Simulation summary

| crystal | symmetry | theory | result |
|---|---|---|---|
| Fe8Ti3O16 | Cmc21 | r2SCAN+U | largest local moment 3.87 μ_B; μ_0M_s 0.70 T; E(lowest non-FM order) − E(FM) -63 meV per magnetic atom |
| Fr3OI | Pm-3m, No. 221 | hybrid DFT (HSE06) | calculated minimum direct band gap 0.93 eV |